{"compound": "unsupported 6-cation-layer ZrO2 (100) slab cleaved from the antipolar Pbca phase", "system": "both surfaces with 2 × (2 F in place of one O) per 27 Å² cell each, indexed to a 10.1 Å × 5.3 Å × 5.1 Å cell", "method": "LDA on r2SCAN+rVV10 geometries", "remark": "not checked against measurements; the bare film is only metastable", "surface reaction energy for HF on the bare film, per O swapped for 2 F with H2O eliminated (negative if downhill) [eV]": -2.525}